Computed values

AlAs, Fe replacing Al (Fe$_{\mathrm{Al}}$), q = -1, S = 4/2, without phonon–carrier scattering, n$_{def}$ = 1×10²⁰ cm⁻³ by HSE06 (partly with r2SCAN force constants) + T-matrix and Boltzmann transport (remark: the same calculation in r2SCAN missed its lab check on dopants that give free carriers; the defect's scattering is probably a little low; leaves out scattering by the defect's spin or reorientation) → lattice thermal conductivity at 200 K 66.5 W/(m K), lattice thermal conductivity at 400 K 37.0 W/(m K), lattice thermal conductivity at 600 K 25.9 W/(m K)